{"compound": "ScCo₄Pd", "space_group": "#216", "method": "r²SCAN + SOC", "Sc orbital moment for magnetization along the a axis [Bohr magnetons]": -0.011, "Co orbital moment for magnetization along the a axis [Bohr magnetons]": 0.079, "Pd orbital moment for magnetization along the a axis [Bohr magnetons]": 0.031}
{"compound": "LaY₂Ni", "space_group": "#62", "method": "r2SCAN", "modulus of elasticity in shear [GPa]": 21.5, "elastic modulus [GPa]": 55.9, "Poisson's ratio": 0.30, "ρ_calc [g/cc]": 5.54, "bulk modulus [GPa]": 45.9, "elastic anisotropy index Aᵁ": 0.15}
{"compound": "Sr₂Fe₃Sb(PO₄)₆", "space_group": "#146", "method": "HSE06", "calculated minimum vertical gap between the valence and conduction bands [eV]": 4.00, "calculated E_gap with SO coupling [eV]": 3.99}
{"compound": "BaCaAu₄Sn₂", "space_group": "#166", "method": "r2SCAN", "worst-axis resistivity scaling figure of merit ρ_0 × λ [×10⁻¹⁶ Ω m²]": 34.1}
{"compound": "Mg₃ZnAl", "space_group": "#12", "method": "r2SCAN", "absorption cross section per particle volume (C_abs/V) for a small sphere immersed in water, 400 to 700 nm [μm²/μm³]": 6.0, "absorption cross section per particle volume (C_abs/V) for a small sphere immersed in water, 700 to 1350 nm [μm²/μm³]": 2.5}
{"compound": "La₆Sb₃P₂Se", "space_group": "#12", "method": "r²SCAN+rVV10", "perceptual lightness L*": 63, "a* value": 0.00, "b* coordinate in CIELAB colour space": -5, "CIELAB chroma C*": 5}
{"compound": "GdDyCu2O2S2", "space_group": "P4mm", "method": "r2SCAN", "distance between the nearest dysprosium and oxygen atoms [Å]": 2.22, "distance between the nearest gadolinium and oxygen atoms [Å]": 2.25, "distance between the nearest copper and sulfur atoms [Å]": 2.39}
{"compound": "HfCo₅B₂", "space_group": "#71", "method": "r2SCAN", "hyperbolic bandwidth [eV]": 0.00, "mean imaginary part of the interband dielectric function from 800 to 2500 nm": 51}